{"compound": "AlAsSiS", "space_group": "P3m1", "method": "PET-MAD-S 1.6+D3(BJ) (machine-learned potential)", "formation energy [eV/atom]": -0.59}
{"compound": "BeHgS2", "space_group": "P-4m2", "method": "DFT (r2SCAN)", "lattice constant a [Å]": 3.711, "lattice constant c [Å]": 5.680, "density [g/cm³]": 5.810, "mean distance to the nearest neighbour [Å]": 2.254, "shortest distance from Hg to its first shell of neighbours [Å]": 2.544, "longest distance from Hg to its first shell of neighbours [Å]": 2.544}
{"compound": "CdRbSbCl₆", "space_group": "P312", "method": "DFT (PBEsol)", "shear modulus (Hill average) [GPa]": 5.03, "Young's modulus (Hill average) [GPa]": 13.49, "elastic constant C11 [GPa]": 27.91, "elastic constant C12 [GPa]": 16.99, "elastic constant C13 [GPa]": 10.27, "elastic constant C33 [GPa]": 12.63}
{"compound": "ordered In₀.₇₅Ga₀.₂₅As", "space_group": "P4̄m2", "method": "DFT (r2SCAN)", "lowest optical phonon at the zone centre (negative if imaginary) [cm⁻¹]": 49.00}
{"compound": "AuNaP₂", "space_group": "Cm", "method": "MACE-MPA-0 (machine-learned potential)", "formation energy [eV/atom]": -0.29}
{"compound": "ordered MgS₀.₂₅Se₀.₅Te₀.₂₅", "space_group": "R3m", "method": "DFT (PBEsol)", "formation energy [eV/atom]": -1.14}
{"compound": "ordered Zr₀.₂₅Ti₀.₇₅Si", "space_group": "Cm", "system": "uniaxial strain ε = -2% along [100]", "method": "WC", "volume [Å³/atom]": 15.3}
{"compound": "LaAgTe₂", "space_group": "R3̄m", "method": "hybrid DFT (HSE06)", "electron effective mass [m_e]": 0.52}
{"compound": "CdBeSe₂", "space_group": "Cm", "system": "ε_biax = -1.5% in the (010) plane", "method": "hybrid DFT (HSE06)", "calculated smallest direct gap [eV]": 2.657}
{"compound": "Mg3CaO4", "space_group": "Pmmm", "method": "PET-OMat-S+D3(BJ) (machine-learned potential)", "mean lattice thermal conductivity at 300 K [W/(m K)]": 12.86, "mean lattice thermal conductivity at 300 K with a single isotope of each element [W/(m K)]": 13.05}
{"compound": "Al₂CaB₂O₇", "space_group": "R32", "system": "at p = 2 GPa", "method": "HISS", "calculated band gap [eV]": 7.54}
{"compound": "Ag2PbGeCl6", "space_group": "R3", "method": "DFT (r2SCAN)", "lowest optical phonon at the zone centre (negative if imaginary) [cm⁻¹]": 29.11}
{"compound": "Cu4SnBi", "space_group": "F-43m", "method": "r²SCAN+SOC", "density of states within about 0.2 eV of the Fermi level [states/eV per atom]": 0.304}
{"compound": "NbSbS", "space_group": "Immm", "method": "DFT (PBEsol)", "volume [Å³/atom]": 19.6}
{"compound": "ThNa₂As₂", "space_group": "P3̄m1", "method": "DFT (r2SCAN)", "electron effective mass [m_e]": 0.63}
{"compound": "Mn2CoPt9", "space_group": "P-3m1", "method": "DFT (r2SCAN)", "remark": "not the ground state; without LO-TO splitting", "highest zone-center phonon [cm-1]": 211}
{"compound": "ZrNbSiC", "space_group": "P63mc", "method": "DFT (r2SCAN)", "formation energy [eV/atom]": -0.74}
{"compound": "ordered Ba₂AgAs₀.₅P₀.₅", "space_group": "P2/m", "method": "DFT (PBEsol)", "lowest optical phonon at the zone centre (negative if imaginary) [cm⁻¹]": 25.68}
{"compound": "MgSc2Zn", "space_group": "Fm-3m", "method": "HSE03", "calculated band gap [eV]": 0.00}
{"compound": "Pb2MgSn2S5", "space_group": "R-3m", "system": "on the lattice of Pb2CdSn2S5", "method": "HISS", "calculated smallest direct gap [eV]": 0.806}
{"compound": "AgPd", "space_group": "Fd3̄m", "method": "DFT (PBEsol)", "resistivity at 300 K [μΩ cm]": 3.6}
{"compound": "AuPdHf₂", "space_group": "Fm3̄m", "method": "rSCAN", "density of states within about 0.2 eV of the Fermi level [states/eV per atom]": 0.982, "mean Fermi velocity [10⁵ m/s]": 4.550}
{"compound": "Zn₂SnMgTe₄", "space_group": "C2/m", "system": "cell parameters taken from CdSnZn₂Te₄", "method": "DFT (LDA)", "density of states within about 0.2 eV of the Fermi level [states/eV per atom]": 0.161}
{"compound": "CdHg3Te4", "space_group": "Pmm2", "method": "hybrid DFT (HSE06)", "calculated band gap [eV]": 0.25}
{"compound": "InTa₃", "space_group": "P4/mmm", "system": "+2.4% [001] uniaxial strain, lateral dimensions fixed", "method": "DFT (r2SCAN)", "resistivity times mean free path, ρλ (in the basal plane) [10⁻¹⁶ Ω m²]": 13.33, "resistivity times mean free path, ρλ (along c) [10⁻¹⁶ Ω m²]": 33.01, "energy relative to the unstrained cell [meV/atom]": 7.059, "uniaxial stress, positive in tension [GPa]": 4.923}
{"compound": "Sc4InGaC2", "space_group": "P-6m2", "method": "HSE12s", "calculated band gap [eV]": 0.00}
{"compound": "L12 AuPd3", "space_group": "Pm-3m", "method": "PET-OMat-S (machine-learned potential)", "lowest optical phonon at the zone centre (negative if imaginary) [cm⁻¹]": 117.2}
{"compound": "ordered Sc₀.₅In₀.₅N", "space_group": "C2/m", "method": "hybrid DFT (HSE06)", "calculated smallest direct gap [eV]": 2.565}
{"compound": "ordered PbSe₀.₈Te₀.₂", "space_group": "R3̄m", "system": "at p = 6 GPa", "method": "GFN1-xTB (tight binding)", "volume [Å³/atom]": 25.3}
{"compound": "HfZr2AlC4", "space_group": "Pmmm", "method": "r²SCAN-L", "density of states within about 0.2 eV of the Fermi level [states/eV per atom]": 0.404}
{"compound": "TlMgBiBr6", "space_group": "P312", "method": "DFT (PBEsol)", "electron effective mass [m_e]": 0.91}
{"compound": "bismuth orthoniobate", "space_group": "C2/c", "system": "ε_biax = -1% in the (001) plane", "method": "MACE-MPA-0 (machine-learned potential)", "lowest optical phonon at the zone centre (negative if imaginary) [cm⁻¹]": 74.83}